At the r²SCAN level, Cr4Ga2CN (P-3m1) shows an electron occupation of the 3d subshell per chromium atom of 4.9, a Cr 3d-band center vs. EF (occupied states) of -2.62 eV, an electron occupation of the 4s subshell per gallium atom of 1.1, a Ga 4s-band center vs. EF (occupied states) of -6.80 eV, an electron occupation of the 4p subshell per gallium atom of 2.2 and a Ga 4p-band center vs. EF (occupied states) of -3.75 eV.

According to r²SCAN, Ca2Si8PoO20 (I422) has an average volume per atom of 13 Å^3/atom.

According to r²SCAN, Sc6IrIn5 (Immm) has a mean atoms-in-molecules (AIM) charge on Sc of 1.40 e, a mean atoms-in-molecules (AIM) charge on Ir of -2.61 e and a mean atoms-in-molecules (AIM) charge on In of -1.16 e.

At the r²SCAN+rVV10 level, demicheleite-(I) (BiSI) (Pnma) shows a compression modulus of 22 GPa.

At the r²SCAN level, LiNpS2 (I41/amd) shows a NN Li–S separation of 2.79 Å and a NN Np–S separation of 2.79 Å.

At the r²SCAN level, Y2Pd6P (Fm-3m) shows an electronic density of states at the Fermi level N(EF) of 0.39 per eV per atom.

At the r²SCAN+rVV10 level, Na2CaCeSe4 (P2/m) shows a pressure derivative of the band gap of 11.9 meV/GPa, a calculated bandgap volume deformation potential αV of -0.45 eV, a calculated rate of change of the minimum vertical gap with the natural logarithm of volume of -0.51 eV and a bulk modulus (K) of 38.2 GPa.

At the r²SCAN level, ThCu2In (P63/mmc) shows a ⟨V_Bader⟩(Th) of 23.0 Å³, a ⟨V_Bader⟩(Cu) of 16.8 Å³ and a ⟨V_Bader⟩(In) of 23.1 Å³.